DFT results

Co4Ni4As3P (I4mm) / r²SCAN+rVV10 (remark: doubtful: the average over energy may be far from the value at the Fermi level itself, and can even change the other way) / density of states within about 0.4 eV of the Fermi level 0.442 states/eV per atom
RbCaSbI6 (P312), under biaxial strain of +1.5% in the (0001) plane, other dimensions fixed / HSE06 hybrid DFT / lowest optical phonon at the zone centre (negative if imaginary) 19.11 cm⁻¹
Ta6RuCo (Pm-3) / DFT (PBEsol) / resistivity at 300 K 31.3 μΩ cm
TlCdRhCl6 (P312), (10-10) in-plane biaxial strain of -1% / SCAN+rVV10 / energy relative to the unstrained cell 0.840 meV/atom / mean in-plane stress, positive in tension -0.347 GPa
BrCl (Cmcm), +0.5% biaxial strain in the (100) plane / HSE06+D3 / volume 33.0 Å³ per atom
CaMgSe2 (R-3m) / r2SCAN meta-GGA (remark: without LO-TO splitting) / highest zone-center phonon frequency 290 cm⁻¹
CoNiSi2 (P4mm), on the lattice of PtNiSi2 / r2SCAN meta-GGA / mean distance to the nearest neighbour 2.393 Å / mean distance from the Co site to its 10 nearest neighbours 2.602 Å
AuIrS2 (R-3m) / DFT (PBEsol) / formation energy -0.36 eV per atom